Calculated properties

With r²SCAN, we obtain for YLuAu6 [Pmm2] (+1.5% uniaxial strain along [001], other dimensions held) a D(E) averaged from about 0.2 eV below to about 0.2 eV above E_F of 0.316 states/eV per atom, an elastic strain energy of 2.544 meV/atom and a uniaxial stress (+ tensile, − compressive) of 2.701 GPa. Calculations on Hf3Co4Ge4 [Immm] with HSE yield a D(E) averaged from about 0.4 eV below to about 0.4 eV above E_F of 0.357 states/eV per atom. Calculations on V2CrMo [P4/mmm] (lattice parameters set to V2CrMn values) with PET-OMat-S (machine-learned potential) yield a bulk modulus K of 344 GPa. With GGA-PBEsol, we obtain for MnCoNi6 [Pmm2] a unit-cell parameter a of 4.009 Å, a b lattice parameter of 4.934 Å, a unit-cell parameter c of 4.289 Å, a crystal density of 9.122 g cm⁻³, a ⟨d_NN⟩ of 2.438 Å and a min. Co–1NN distance of 2.448 Å.